Computed values

free-standing (100) slab of polar orthorhombic (Pca21) Hf0.5Zr0.5O2 with 6 cation layers, polar c axis, Hf/Zr ordered in alternate planes, 1 × 2 lateral cell, clean slab, 2 substitutional In at Hf sites with 1 vacant O site per 51 Å² cell, dopants in the middle of the slab; LDA on r2SCAN+rVV10 geometries (remark: not checked against measurements; the doped film is only metastable; includes a rearrangement of a face); In solution energy with bixbyite In2O3 as the In source and monoclinic HfO2 as the sink: 0.739 eV per In